Computed values

Q: What does r²SCAN give for Ir4CuNi3 (space group Fmm2)?
A: The ρ is 16.44 g/cm^3, the average nearest-neighbor distance ⟨d$_{NN}$⟩ is 2.568 Å, the unit cell dimension a is 5.335 Å, the cell parameter along the b axis is 8.605 Å, the cell length c is 8.876 Å and the Ni–neighbour distance averaged over the 12 closest atoms is 2.618 Å.